DFT results

* ScIn3S6 (R3), titanium on the indium site (site 1 of 3), substituted fraction x = 1/12: HSE06 hybrid DFT total spin magnetic moment of the cell 1 μB, largest local magnetic moment (spin contribution) 0.823 μB
* Ti2Pd2In(100) surface (P4/mbm), t_film = 3.7 Å: DFT (PBEsol) density of states within about 0.2 eV of the Fermi energy 1.610 states/eV per atom
* Cs3AgO (P63/mmc): HSE06 hybrid DFT average volume per atom 44.4 A^3/atom
* Ba2MoO4(001) surface (I4/mmm), t_film = 13.5 Å: DFT (PBEsol) work function φ 1.04 eV